First-principles data

rSCAN run on SnS [P2₁/m], -1% biaxial strain in the (001) plane (remark: doubtful: the gap is so narrow that the bands may be inverted) finished: hole mass (harmonic mean over directions) = 0.149 m_e [observed: unstrained SnS (orthorhombic, Pnma): hole mass = 0.95 m_e (density-of-states)]
r2SCAN run on Pb₄SSe₂Te [I4̄2m], on the lattice of Hg4SSe2Te finished: density of states within about 0.2 eV of the Fermi level = 0.179 states/eV per atom
TASK run on CH₈N₄O₄Te [P1̄] finished: theoretical smallest direct gap = 4.251 eV
LDA run on PdSe [Fm3̄m] finished: formation energy = -0.23 eV/atom
r2SCAN run on In₃AlN₃As [Pm], -2.4% biaxial strain in the (100) plane finished: longest distance from As to its first shell of neighbours = 2.571 Å, strain normal to the (100) plane = 1.523 %
LDA run on MnAuCu [I4mm] finished: magnetic moment = 1.27 μB/atom
PBEsol run on In₃Y₄BN₈ [P3m1] (remark: doubtful: the gap is so narrow that the bands may be inverted) finished: electron effective mass = 0.12 m_e
LDA run on SiSe2 [P-3m1] finished: theoretical band gap = 0.30 eV [observed: SiSe2 (phase not stated): band gap = 2.4 eV]
PBEsol run on NbMoPtAl₅ [Pmm2] finished: formation energy = -0.47 eV/atom
MS0 run on CrO [P4₂/mmc], on the lattice of CuO finished: magnetic moment = 1.61 μB/atom
r2SCAN run on Mn₂GeIn [P4/mmm] finished: density of states within about 0.2 eV of the Fermi level = 0.654 states/eV per atom, mean Fermi velocity = 3.527 10⁵ m/s, spin polarisation near the Fermi level = -47.35 %, largest spin moment on one atom = 2.816 μB
LDA run on ZrSnSe₂Te₂ [P3̄m1], +1.5% biaxial strain in the (0001) plane finished: density of states within about 0.2 eV of the Fermi level = 0.304 states/eV per atom
r2SCAN run on Zr3Ti2VPd2 [C2] finished: volume = 17.8 Å³/atom
vdW-DF2 run on Mn2IrCo2CuAl2 [I222] (remark: doubtful: it includes the strain energy of another functional's geometry) finished: energy relative to the P-4m2 order with 100% unlike pairs = -3.504 meV/atom
HSE06 run on Ba₂SrInO [P4/mmm] finished: formation energy = -1.28 eV/atom
PBEsol run on Fe₁₃Ge₃ [Pm3̄m], +1.5% uniaxial strain along [111] finished: volume = 11.2 Å³/atom